Computed values

Q: What does optB86b-vdW on r2SCAN geometries give for Cr diffusing by the vacancy mechanism in V₂AlC (No. 194) (on the Al sublattice, in a pair with one Al vacancy) (remark: the same calculation in r2SCAN missed its lab check)?
A: The activation energy of diffusion at a fixed vacancy concentration is 1.05 eV.

Q: What does PBEsol ΔSCF on HSE06 geometries give for an O atom (bonded to 1 H at 0.98 Å and 2 Al at 1.84 to 1.90 Å; bonded to the added H; 1.7 Å into the amorphous Al2O3 from the interface) at W on In's site with added H (charge +3; spin moment 1 μB; at the interface) in a stack of Al₂O₃ (amorphous) on In₂O₃(001) (bixbyite) (remark: atoms' shifts narrowly missed their lab check; one small model of the interface; the mean of any spin-split line; includes a wider rearrangement of the stack; includes this model's interface dipole)?
A: The core-level O 1s binding-energy shift (relative to the mean line inside the bixbyite In2O3 without the defect) is 3.29 eV.

Q: What does r2SCAN+rVV10 give for an O vacancy near the interface of HfO2/SiO2 on Si0.5Ge0.5(001) strained to Si (0.3 Å into the Si0.5Ge0.5 from interface 1, the upper (001) face of Si0.5Ge0.5 against SiO2, total charge 0, reaction: Si-Si + HF → Si-F + H-Si) (remark: one path at one site in one model; an end point may not be fully relaxed; more than one step, with one saddle converged; not checked against measurements)?
A: The energy of the transition state relative to the neutral site alone and HF in the gas is 1.11 eV.

Task: estimate the BEEF-vdW on rev-vdW-DF2 geometries result for an ordered monolayer of the phosphonic acid C12H24F3O3P (R-PO(OH)2 → RPO3H* + ½ H2, R = 12,12,12-trifluorododecyl) on bare Cu(100) (remark: this kind of calculation missed its lab check).
Answer: packing density with the lowest energy per molecule (out of 3.16, 3.94 and 4.51) 3.94 molecules/nm²